Computed values

r2SCAN+rVV10 predicts that SnTiS2Se2 (space group C2/m) has a unit-cell edge length a of 13.56 Å, a unit-cell edge length b of 3.588 Å, a lattice parameter c of 6.375 Å, a calculated density of 4.709 g cm⁻³, a mean nearest-neighbour (NN) spacing of 2.514 Å and a lattice angle β of the conventional cell of 117.9 deg.

HSE06 gives Ga3LiCa (space group I-4m2) a lowest Γ-point phonon frequency excluding acoustic modes (imaginary reported as negative) of 97.23 cm⁻¹.

r2SCAN gives Nb2Se3 (space group P2_1/m) (+2.4% biaxial strain in the (100) plane) a DOS within ~0.2 eV of EF of 0.494 states/eV per atom, a total energy per atom referenced to zero strain of 10.55 meV atom⁻¹ and a direction-averaged in-plane stress σip (positive for tension) of 3.220 GPa.

HSE06 gives Zr6TiSc (space group P-6m2) (remark: doubtful: it includes the strain energy of another functional's geometry) an enthalpy of formation of 0.00 eV atom⁻¹.

rVV10 predicts that C6H4Br2O2Te (space group Pc) (on the lattice of C6H4Br2O2Se) has a directionally averaged hole effective mass (harmonic mean) of 1.558 m_e.

PBEsol gives MnBa2Se4 (space group Fmmm) (-3% uniaxial strain along [100]) (remark: not the ground state) a net magnetic moment μ of 0.00 μB per atom.

r2SCAN+rVV10 gives V2Ta2NiCo6 (space group P3m1) a V/N of 12.2 Å³ per atom.

HISS+SOC predicts that Hg4SnSeTe4 (space group Imm2) has a computed E_gap of 0.85 eV.

r2SCAN predicts that Lu3InC (space group Pm-3m) has a V/N of 21.7 Å³ per atom.

LDA gives In3PAsSb (space group Pm) (-1% biaxial strain in the (001) plane) a total energy per atom referenced to zero strain of 2.144 meV atom⁻¹ and a direction-averaged in-plane stress σip (positive for tension) of -1.217 GPa.

LDA (VWN) predicts that LaMg2As2 (space group P-3m1) has a DOS within ~0.2 eV of EF of 0.399 states/eV per atom.

r2SCAN gives Ru3NbO8 (space group C2/m) a unit-cell edge length a of 9.211 Å, a unit-cell edge length b of 6.120 Å, a lattice parameter c of 4.618 Å, a calculated density of 6.687 g cm⁻³, a mean nearest-neighbour (NN) spacing of 1.967 Å and a lattice angle β of the conventional cell of 90.94 deg.